First-principles data

Compound  Case  Method  Remark  Result
AlH2(N(CH3)3) adsorbed on Rh(111)  -  RPBE//rev-vdW-DF2  the same calculation in rev-vdW-DF2 missed its lab check  formation energy (against Al(s), CH4(g), NH3(g) and H2(g)) 0.82 eV
CCH2CHCCCH2CHC adsorbed on the Ir(111) surface  -  r2SCAN+rVV10//rev-vdW-DF2  the same calculation in rev-vdW-DF2 missed its lab check  formation energy (against CH4(g) and H2(g)) 7.59 eV
interstitial hydrogen in amorphous indium zinc oxide (In:Zn = 1:2)  mean over sites, Fermi level at the conduction band minimum, against ½H2  r2SCAN  a learned potential made the glass; not checked against measurements; some of its traps are shallow in r2SCAN, and may ionise in a larger cell  formation energy (charge -1) 1.08 eV; formation energy (charge -1, counting only the hydride at -1) 1.41 eV
CH3C(CH)(CH3)NH2 adsorbed on the Mo(110) surface  -  optB88-vdW//rev-vdW-DF2  the same calculation in rev-vdW-DF2 missed its lab check  formation energy (against CH4(g), NH3(g) and H2(g)) 1.49 eV
N_O defect in a-Ga-Zn-O (Ga/Zn = 1/5)  at an O site originally bonded to Zn at 1.85 Å, Zn at 1.94 Å, Zn at 2.02 Å, Zn at 2.44 Å, Fermi level at the conduction band minimum, against ½N2 and ½O2  DD-PBE0  a learned potential made the glass; not checked against measurements, and a related check on crystals missed; one site in one model  formation energy (charge +1) 5.54 eV
CH3C(CH2)CH2 adsorbed on Ru/Si-terminated CsCl-type RuSi(110)  -  RPBE//rev-vdW-DF2  the same calculation in rev-vdW-DF2 missed its lab check  formation energy (against CH4(g) and H2(g)) 4.32 eV
Si(CH3)3 adsorbed on the Pt(111) surface  -  optB88-vdW//rev-vdW-DF2  the same calculation in rev-vdW-DF2 missed its lab check  formation energy (against CH4(g), SiH4(g) and H2(g)) -1.01 eV
dmap adsorbed on Ni/Si-terminated NiSi(111)  dmap: 1-dimethylamino-2-propoxide  RPBE//rev-vdW-DF2  the same calculation in rev-vdW-DF2 missed its lab check  formation energy (against CH4(g), H2O(g), NH3(g) and H2(g)) 4.93 eV
O vacancy near the interface of HfO2 on SiO2 on Si(110)  3.5 Å into the amorphous HfO2 from interface 2, the first interface of SiO2 with HfO2, at a site bonded to 3 Hf, Fermi level at the VBM of Si, against O2 molecules  HISS  one site in one model; the defect moves or rebonds away from this site; not checked against measurements  formation energy (charge +1) 4.65 eV
CH3N(CH)CH3 adsorbed on Co(0001)  -  r2SCAN+rVV10//rev-vdW-DF2  the same calculation in rev-vdW-DF2 missed its lab check  formation energy (against CH4(g), NH3(g) and H2(g)) 2.92 eV
surface-bound RuF on aluminum-terminated RuAl(100)  -  rev-vdW-DF2  this method missed its lab check; some starts fell apart, so it may be short-lived  formation energy (against Ru(s), HF(g) and H2(g)) 0.27 eV
N_O defect in a-Ga-Zn-O (Ga/Zn = 1/2)  at an O site originally bonded to Ga at 1.82 Å, Zn at 1.92 Å, Zn at 1.99 Å, Fermi level at the conduction band minimum, against ½N2 and ½O2  DD-PBE0  a learned potential made the glass; not checked against measurements, and a related check on crystals missed; a single hole may be bound too weakly; one site in one model  formation energy (charge 0) 4.46 eV